Computed values

Within r2SCAN meta-GGA, Al on Zr's site in amorphous Zr41Si11N48 (mean over sites) (remark: a learned potential made the glass) is found to have an electrons lost by Al according to Bader charge analysis of 2.46 e, a volume enclosed by the zero-flux surfaces around Al of 4.2 Å³, a μ(Al) of 0.0 μ_B and a nearest-neighbor distance of Al of 1.89 angstrom.
one Al atom on free-standing pristine monolayer h-BN, at 6% biaxial tension (where it lands) was studied in r2SCAN+rVV10, where its electrons lost by Al according to Bader charge analysis equals 0.51 e, its m_Hirshfeld(Al) equals 0.45 μ_B, its N↑ − N↓ equals 1 μ_B, its distance of closest approach between Al and N atoms equals 2.27 angstrom and its distance of closest approach between Al and B atoms equals 2.43 angstrom.
A surface Al atom (bonded to 6 Ni and 3 Al, and to C of the adsorbate; 0.1 Å below the adsorbate-free surface's top heavy atom) beside reacted hexafluorobutadiene (split into 2 × F (on Al) and C4F4 (on Al and Ni)) on clean (110)-oriented NiAl surface (adsorbed at a surface density of 1.08 × 10¹⁴ per cm²) was studied in r2SCAN on r2SCAN+rVV10 geometries (remark: other products may be lower), where its Bader atomic charge q(Al) in the electronic ground state equals 1.77 e and its Al Bader charge (core-hole state, incl. hole charge) equals 0.30 e.
an extra Al atom in amorphous HfO2 (charge +1, mean over cells' lowest sites) was studied in r2SCAN meta-GGA (remark: a learned potential made the glass; charge or spin leaves the guest in some cells), where its electrons lost by Al according to Bader charge analysis equals 1.98 e and its N↑ − N↓ equals 0 μ_B.